DFT results

CSi7 in Pmm2 was studied in PET-OMAD-S (machine-learned potential), where its elastic Debye temperature equals 622.2 K. CdNbPt2 in P4/mmm was studied in optB88-vdW, where its lowest optical phonon at the zone centre (negative if imaginary) equals 83.71 cm⁻¹. SrSnS2 in R-3m was studied in evGW0@r2SCAN, where its calculated band gap equals 2.12 eV. Within DFT (r2SCAN), AuGaS2 in I-42d is found to have a mean electron mass of 0.08 m_e. Within DFT (r2SCAN), La3Y3Zn3AlGa2 in Imm2 is found to have a density of states within about 0.4 eV of the Fermi level of 0.686 states/eV per atom, a highest zone-centre vibration of the computed cell of 229.4 cm⁻¹ and an energy of mixing from LaYZnAl and LaYZnGa in the F-43m structure of -1.420 meV/atom. Within DFT (r2SCAN), MnPt5 in Cmmm (-2% (010) biaxial strain) is found to have a net moment of 0.89 μB/atom. Within TASK, Sc2ZnGeN4 in I-4 is found to have a calculated band gap of 3.79 eV. Within MACE-MPA-0 (machine-learned potential), EuLaZn3In in P3m1 is found to have a lowest optical phonon at the zone centre (negative if imaginary) of 36.89 cm⁻¹. Mg2STe in P3m1 was studied in PET-OMAD-S (machine-learned potential), where its mean lattice thermal conductivity at 300 K equals 7.945 W/(m K), its lattice thermal conductivity across the c axis at 300 K equals 8.523 W/(m K), its lattice thermal conductivity along the c axis at 300 K equals 6.790 W/(m K) and its mean lattice thermal conductivity at 300 K with a single isotope of each element equals 8.228 W/(m K). CaMg5As4 in P-3m1 was studied in DFT (r2SCAN), where its elastic Debye temperature equals 358.6 K. Within DFT (LDA), Cu3AgIn in Cm (at 5 GPa) is found to have a density of states within about 0.2 eV of the Fermi level of 0.265 states/eV per atom. Pt3ZnGa2 in P4/mmm was studied in hybrid DFT (HSE06), where its energy of formation equals -0.69 eV/atom. Within hybrid DFT (HSE06), InGaAsP in P-4m2 (under uniaxial strain of -1.5% in the [001] direction) is found to have a calculated band gap of 1.23 eV. spinel CdAl2O4 (applied [110]–[001] shear of +1.5%) was studied in DFT-PBEsol, where its lowest optical phonon at the zone centre (negative if imaginary) equals 136.3 cm⁻¹, its mean electronic relative permittivity equals 3.771 and its long-wavelength refractive index (mean over directions) equals 1.942. GaAl2BN4 in P3m1 was studied in r2SCAN-L, where its volume equals 9.6 Å³/atom. Within DFT (LDA), Ta3Au2 in I4/mmm is found to have a density of states within about 0.4 eV of the Fermi level of 0.608 states/eV per atom. Li2CdI4 in Cmmm was studied in r2SCAN+D3(BJ), where its static permittivity equals 12.8. Within DFT (r2SCAN), Ge2Si in I-4m2 (applied [001]–[110] shear of +3%) is found to have a mean distance to the nearest neighbour of 2.399 Å, a shortest distance from Si to its first shell of neighbours of 2.392 Å and a longest distance from Si to its first shell of neighbours of 2.421 Å. Within DFT-PBEsol, Na4AuCl3 in Pm-3m is found to have a bulk modulus of 24 GPa. Within HSE06+BSE, SnAs2O6F2 in P-3m1 is found to have a binding energy of the lowest direct exciton of 1.078 eV and a refractive index at 589 nm with excitons of 1.711. Hg2OTe in Cm was studied in DFT-PBEsol, where its energy of formation equals -0.13 eV/atom. Within BLYP, K3NaZn2Se4 in Cm is found to have a mean electron mass of 0.23 m_e. Te4O4Se3S in Cm was studied in r2SCAN+D3(BJ), where its mean electron mass equals 0.25 m_e. Within MACE-MPA-0 (machine-learned potential), TiWGe2Si2 in C2 is found to have an energy of formation of -0.29 eV/atom.